Computed values

[HSE12s] Nb2V3Al (R-3m), +1.2% biaxial strain in the (11-20) plane: calculated band gap = 0.00 eV
[r2SCAN+SOC] WCu3Al4 (Cmmm): calculated band gap = 0.00 eV